stannite ZnCu2SiTe4 in I-42m, tetragonal, nickel-on-silicon substitution (NiSi), 1 out of 4 by r²SCAN => cell parameter a 5.986 angstrom, lattice parameter c 11.72 angstrom, avg. dopant–NN distance (4 neighbors) 2.465 angstrom, relative change in volume per atom -1.247 %
AlGa5AsSb5 in P3m1, trigonal by r²SCAN => cell parameter a 4.278 angstrom, lattice parameter c 21.16 angstrom
SnIn3 in I4/mmm, tetragonal by r²SCAN => cell parameter a 4.625 angstrom, lattice parameter c 9.919 angstrom, crystal density 7.248 g/cm^3, nearest-neighbor distance averaged over all atoms 3.271 angstrom, shortest nearest-neighbor distance 3.271 angstrom
Al5Cu2Co2Ir in C2/m, monoclinic by r²SCAN => cell parameter a 11.96 angstrom, unit cell dimension b 3.977 angstrom, lattice parameter c 6.652 angstrom, crystal density 7.083 g/cm^3, nearest-neighbor distance averaged over all atoms 2.435 angstrom, β (conventional cell) 122.0 °
CaCrMnP2 in I-4m2 by GGA-PBEsol => cell parameter a 3.826 angstrom, lattice parameter c 10.07 angstrom
Ga2S2Te in I41md, tetragonal, oxygen-on-sulfur substitution (OS), 1 out of 16 by HSE => cell parameter a 7.128 angstrom, lattice parameter c 10.15 angstrom, avg. dopant–NN distance (3 neighbors) 1.926 angstrom, relative change in volume per atom -2.241 %
AgZr2Sc6, thin film exposing the (10-10) face, around 15 Å in thickness, indices relative to the ordered structure's axes by GGA-PBEsol => cell parameter a 3.267 angstrom, unit cell dimension b 8.408 angstrom, nearest-neighbor distance averaged over all atoms 2.927 angstrom, vertical distance between the top and bottom atoms 12.74 angstrom
GaIn5Sb6 in P1, triclinic by r²SCAN => cell parameter a 6.477 angstrom, unit cell dimension b 7.939 angstrom, lattice parameter c 9.181 angstrom